crystal, space group, theory, result
FeNi3La4O12, P-1, r2SCAN+U, Fe-site Vzz 0.74 ×10²¹ V/m²; quadrupole asymmetry parameter for iron 0.55
RaTlIO6, P312, r2SCAN, ⟨q_Bader⟩(Tl) 1.67 e; ⟨q_Bader⟩(Ra) 1.75 e; ⟨q_Bader⟩(I) 3.59 e; ⟨q_Bader⟩(O) -1.17 e
ZrZnCsTe3, P2_1/m, r2SCAN+rVV10, calculated bandgap energy 0.00 eV
AuSc4SiC2, P-6m2, r2SCAN, D(EF) 0.51 per eV per atom
VMg2O3, Immm, r2SCAN+U, B0 173 GPa
Al4Ni15Hf, P4/mmm, r2SCAN, saturation magnetic polarisation Js 0.18 T; spin polarization at EF -68 %
MgPt6Bi, P4/mmm, r2SCAN, D(EF) with spin-orbit interaction 0.46 per eV per atom
InPd2La, Pmma, r2SCAN, volume-specific absorption cross-section σ_abs/V of a small sphere in H₂O (400–700 nm) 18 μm²/μm³; volume-specific absorption cross-section σ_abs/V of a small sphere in H₂O (700–1350 nm) 6.1 μm²/μm³